Computed values

When a carbon divacancy in 4H-SiC (4H polytype, -2 charge state, C site with 4 Si neighbors at 1.89 Å) is calculated with DFT-r2SCAN (remark: such values missed their lab check), the C 1s initial-state CLS (binding-energy scale, perfect-crystal reference) of one atom at a distance of 3.5 Å from the defect centre is -0.89 eV, the C 1s binding-energy shift from the defect-free crystal in the initial-state approximation (average of 2 atoms 4.0 Å from the defect center) is -0.40 eV, the C 1s initial-state CLS (binding-energy scale, perfect-crystal reference) of one atom at a distance of 4.1 Å from the defect centre is -0.61 eV and the C 1s initial-state CLS (binding-energy scale, perfect-crystal reference) of one atom at a distance of 4.6 Å from the defect centre is -0.35 eV.
When TiNi<sub>2</sub>Cu (Pmmn) (in the setting with a < b) is calculated with DFT-r2SCAN (remark: not checked against measurements), the Cu-s fraction of the projected DOS at the Fermi energy is 3 %, the Cu p contribution to the projected density of states at the Fermi level is 3 % and the PDOS_Cu-d(E<sub>F</sub>)/ΣPDOS(E<sub>F</sub>) is 7 %.
When an O atom (neighbours Zn at 2.00 Å (which has 4 O), In at 2.12 Å (4 O), In at 2.16 Å (5 O), In at 2.32 Å (5 O); 3.01 Å from the defect) at an O vacancy (charge +1; the missing O was bonded to 3 In and 1 Zn; nearest metals In at 2.2 Å, In at 2.3 Å, Zn at 2.6 Å, In at 2.6 Å and Ga at 3.3 Å) in amorphous In-Ga-Zn oxide (In:Ga:Zn = 4:1:1) is calculated with DFT-r2SCAN (remark: not checked against measurements; a learned potential made the glass; it may ionize in a larger cell; this form is never the stable one in HSE06), the isotropic ¹⁷O hyperfine constant a<sub>iso</sub> is -106 MHz, the smallest-magnitude principal component of the oxygen-17 hyperfine interaction is -97.0 MHz, the ¹⁷O hyperfine coupling A<sub>yy</sub> (intermediate-magnitude principal value) is -97.0 MHz and the ¹⁷O hyperfine principal value (largest in magnitude) is -125 MHz.
When the aqueous cleavage of the Si-H bond of SiH(SiH3)2-H (a cluster model of silicon) by HF2⁻ (no further explicit waters, etchant at 1 mol/L, associative path) is calculated with r²SCAN-D4/SMD//B3LYP-D4 (remark: this method missed its lab check; the change with temperature is unreliable; with so few waters the separated reactants lie too high, so the etchant seems too reactive), the decadic logarithm of the Eyring–Polanyi rate per bond in s⁻¹ at 80 °C with etchant at 1 mol dm⁻³ is 0.3.
We ran r²SCAN+rVV10 on one He atom in glassy Al<sub>2</sub>SiO<sub>5</sub> (min.-energy site, 1 cell, d(center–nearest atom) = 2.96 Å in pristine glass, min. contact d(He···O) = 2.97 Å) (remark: not checked against measurements; a learned potential made the glass) and found that its solution energy E<sub>sol</sub> (gas-phase reference, negative = bound) is -0.04 eV and its zero-point energy (ZPE) contribution to the energy of solution is 0.02 eV.
We ran unimolecular rate theory on PBE0-D3(BJ) on gaseous WO2Br (10 Pa in 100 Pa N<sub>2</sub>) (remark: the same calculation in ωB97M-V missed its lab check on main-group rates) and found that its log10 of the upper limit to the total single-step unimolecular decomposition rate in s⁻¹ at 100 °C is -43.6, its log10 of the upper limit to the total single-step unimolecular decomposition rate in s⁻¹ at 200 °C is -31.7, its log10 of the upper limit to the total single-step unimolecular decomposition rate in s⁻¹ at 300 °C is -24.1 and its log10 of the upper limit to the total single-step unimolecular decomposition rate in s⁻¹ at 400 °C is -18.8.
When δ-AuSn (P63/mmc) is calculated with r²SCAN with spin–orbit coupling (remark: not checked against measurements), the spin-summed Fermi surface area is 26.6 Å⁻², the ⟨v<sub>F</sub>⟩ is 12.0 ×10⁵ m/s and the density of states at the Fermi level is 0.328 states/(eV atom).
When an In atom (bonded to 5 O; to 6 O without the defect; 3.84 Å from the defect) at interstitial H (charge -1; as H on metal; nearest metals Ga at 1.5 Å, Ga at 2.5 Å, Zn at 2.8 Å, Ga at 3.3 Å and Ga at 3.4 Å) in amorphous InGaZnO4 of low density (5.53 g/cm³) is calculated with HSE06 on r²SCAN geometries (remark: such values missed their lab check, which had only other elements; a learned potential made the glass; usually not the lowest form at this charge; includes a lasting rearrangement of the glass), the nuclear quadrupole interaction constant C_Q(¹¹⁵In) is 307 MHz.
When randomly placed Si atoms on Ti sites in TiC (Fm-3m) (2.9 per 100 lattice sites, or 6% of the Ti sites) is calculated with r²SCAN on PBEsol geometries, the approximate relative contribution of titanium to the PDOS at E<sub>F</sub> is 65 %, the approximate relative contribution of carbon to the PDOS at E<sub>F</sub> is 35 % and the approximate relative contribution of silicon to the PDOS at E<sub>F</sub> is 1 %.
We ran r²SCAN + a Boltzmann size-effect model on 2H Cu<sub>3</sub>Al martensite (averaged over crystal orientations, single-crystalline, specularity p = 0, a axis shorter than b) (remark: not checked against measurements; its bulk resistivity comes from a calculation that missed its lab check) and found that its electrical resistivity at T = 295 K for a square cross-section interconnect line with 5 nm width is 20.0 uOhm cm, its electrical resistivity at T = 295 K for a square cross-section interconnect line with 10 nm width is 12.4 uOhm cm, its electrical resistivity at T = 295 K for a square cross-section interconnect line with 20 nm width is 8.45 uOhm cm and its electrical resistivity at T = 295 K for a square cross-section interconnect line with 50 nm width is 6.06 uOhm cm.
We ran rev-vdW-DF2 on the surface reaction CCC(a) → C2(a) + C(a) over Al-terminated CuAl<sub>2</sub>(001) (θ phase) (remark: this method missed its lab check; the surface itself rearranges; a much lower path may exist) and found that its forward activation barrier from the adsorbed reactant is 1.35 eV.
We ran B2GP-PLYP-D3(BJ)//ωB97X-D3(BJ) on gaseous W(tBu)F5 (name: (tert-butyl)pentafluorotungsten) (remark: not checked against measurements) and found that its vertical ionisation energy (VIE) is 10.28 eV, its adiabatic ionisation energy (cation relaxes to weakly associated fragments) is 8.21 eV, its EA_v is 2.13 eV, its adiabatic electron affinity EA_ad is 2.70 eV and its anion VDE is 3.23 eV.